First-principles data

the reaction Si(CH3)3(N(C(CH3)(NCH(CH3)2))(CH(CH3)2))* → Si(CH3)2(N(C(CH3)(NCH(CH3)2))(CH(CH3)2))* + CH3* on Cu(111) was studied in RPBE//rev-vdW-DF2 (remark: not checked against measurements), where its reaction energy (each species adsorbed separately) equals 1.31 eV.